Calculated properties

When a sheet of PbSe (two monolayers in the same orientation, lead above selenium) is calculated with rev-vdW-DF2 (remark: doubtful), the electron affinity is 5.97 eV.